Simulation summary

r²SCAN predicts that RhMg₄Y [Pmma] has a field gradient Vzz (Y) of 4.74 ×10²¹ V/m², a field gradient's asymmetry (Y) of 0.35, a field gradient Vzz (Rh) of -5.14 ×10²¹ V/m² and a field gradient's asymmetry (Rh) of 0.98.